VCr2S4 (space group No. 8), for T = 600 K by r2SCAN -> κL 5.4 W/(m K), κ_lat without phonon-isotope scattering 5.4 W/(m K), lattice thermal conductivity of a polycrystal with 100 nm grains 3.9 W/(m K), thermal diffusivity of the lattice 2.2 mm²/s, CV/V 2.42 MJ/(m³ K), specific-heat-weighted anharmonic phonon linewidth in percent of frequency 1.8